Calculated properties

crystal  symmetry  theory  calculated band gap [eV]
YBiCI2  P3m1  HSE06  1.9